- β-Si$_{3}$N$_{4}$, N$_\text{Si}$, charge 0, spin 1/2, about C1 symmetry, nucleus: Si with 4 N at 1.71 to 1.85 Å, 2.99 Å from the atom with the most spin: PBEsol on HSE06 geometries atomic spin population (Voronoi partitioning) 0.012 electrons
- Si, Cd$_\text{Si}$, charge -1, spin 1/2, about Cs symmetry, nucleus: Si with 3 Si at 2.32 to 2.35 Å and 1 Cd at 2.49 Å, 4.07 Å from the atom with the most spin, mean of 2 alike: r2SCAN on HSE06 geometries (remark: sensitive to the k-mesh) atomic spin population (Voronoi partitioning) 0.042 electrons
- 4H-SiC, W$_\text{i}$, 4H polytype, charge +1, spin 1/2, about C3v symmetry, nucleus: Si with 4 C at 1.88 to 1.89 Å, 3.67 Å from the atom with the most spin, mean of 3 alike: r2SCAN on HSE06 geometries atomic spin population (Voronoi partitioning) 0.006 electrons
- monoclinic HfO$_{2}$, Cu$_\text{i}$, charge 0, spin 1/2, about C1 symmetry, nucleus: Hf with 7 O at 2.08 to 2.26 Å and 1 Cu at 2.70 Å, 2.7 Å from the atom with the most spin: HSE06 (remark: this charge is never the stable one) atomic spin population (Voronoi partitioning) 0.111 electrons, N$_{s}$↑ − N$_{s}$↓ in the atom's PAW sphere 0.001 electrons, p-orbital spin population in the atom's PAW sphere 0.002 electrons, integrated d spin density inside the atomic PAW sphere 0.095 electrons